DFT results

| formula | space group | system | method | remark | result | measured |
|---|---|---|---|---|---|---|
| BaAu2PbO4 | C2/m | (010) surface, 3.8 Å film | GGA-PBE | - | E_vac − E_CBM 4.88 eV | - |
| tetragonal ordered Si0.5Ge0.5O2 | P-4m2, tetragonal | neutral O vacancy (next to 2 Ge), 24-atom supercell, elemental reference states | rev-vdW-DF2 | - | formation enthalpy 3.26 eV | - |
| tetragonal In2AlAs3 | I-4m2, tetragonal | - | PET-OMAD-S (machine-learned potential) | - | atomic volume 26.3 Å3/atom | - |
| tetragonal MgTe3 (1 0 0) surface | P-42_1m, tetragonal | 11.7 Å slab | PET-OMat-S (machine-learned potential) | doubtful: the cells may differ in a second way, such as a distortion that only some of them made, so their differences needn't come from the stated change | surface energy per unit area -0.08 J/m2 | - |
| InP | - | (110) film, about 8 Å thick, with As for the outermost P | HSE06@PBE | - | ionization energy 5.28 eV | - |
| Ir2GaPb | P-6m2 | (11-20) surface, 3.9 Å film | PET-OMat-S (machine-learned potential) | - | surface energy per unit area 0.83 J/m2 | - |
| tetragonal ordered AlP0.4As0.6 (1 0 0) surface | I-4m2, tetragonal | 4.0 Å slab | HSE06 | - | ionization energy 6.18 eV | - |
| orthorhombic SnGe5 | Imm2, orthorhombic | - | PBE+D3(BJ) | - | calculated band gap E_g 0.00 eV | - |
| Hf | Fm-3m | (110) surface, 4.7 Å film | GGA-PBEsol | - | electron work function 3.52 eV | Hf (hcp, P63/mmc): work function = 3.9 eV (photoemission) |
| beta-Sn (1 1 0) surface | I4_1/amd, tetragonal | 10.5 Å slab | GGA-PBE | - | average nearest-neighbor distance 3.013 Å; distance between the top and bottom atomic planes of the slab 8.234 Å; shortest nearest-neighbor distance 2.990 Å | - |
| triclinic ordered Sn0.25Ge0.125Si0.625 | P1, triclinic | - | GFN1-xTB (tight binding) | - | atomic volume 24.4 Å3/atom | - |
| trigonal Rb4GaVF12 | P-3m1, trigonal | neutral vanadium self-interstitial, cell size N_atoms = 36 | GGA-PBEsol | - | net spin magnetisation per cell 5 Bohr magnetons; largest atomic spin magnetic moment 1.918 Bohr magnetons | - |
| defect chalcopyrite CdGa2Se4 | - | neutral Se vacancy, (001)-oriented, in-plane biaxial strain of +3%, supercell size 35 atoms | r²SCAN | - | calculated widest gap in the density of states around E_F 1.969 eV; calculated HOMO-LUMO energy gap ΔE_HL 1.969 eV | undoped CdGa2Se4 (I-4): band gap = 2.43 eV (single crystal, photoelectric measurements) |
| SrCaHfGeO6 | F-43m | - | GGA-PBE | - | ΔE_f -2.74 eV atom⁻¹ | - |
| orthorhombic WMo2 (0 0 1) surface | Fmmm, orthorhombic | 20.2 Å slab | PET-OMAD-S (machine-learned potential) | - | surface energy per unit area 3.00 J/m2 | - |
| Bh CoPt | - | - | MACE-MPA-0 (machine-learned potential) | - | G_Hill 93.85 GPa; Hill-averaged Young's modulus 248.0 GPa; elastic modulus C11 390.5 GPa; elastic modulus C12 191.3 GPa; elastic modulus C13 142.4 GPa; elastic modulus C33 357.2 GPa | CoPt (phase not stated): Young's modulus = 196.13 GPa (tempered after quenching, partly ordered) |